Computed values

Cs2AlGaH4 (Pm) by HSE06 hybrid DFT => energy of mixing from CsAlH2 and CsGaH2 in the Cmcm structure -4.670 meV/atom